Computed values

crystal & case & functional & average Mn–O(carboxyl) bond length [Å] & mean Mn–O(hydroxido) bond length [Å] & average manganese–water bond length [Å] & number of H-bonds donated to outer-shell waters & hydrogen-bond number N_HB (donor: outer waters, acceptor: solute) \\
\hline
aqueous [Mn(C2O4)(OH)(H2O)3]⁻ & octahedral, sextet, ligand bound by 2 carboxyl O; ligand, in any protonation state: oxalate & B3LYP-D4/C-PCM with 12 explicit outer waters & 2.213 & 2.108 & 2.272 & 6 & 8 \\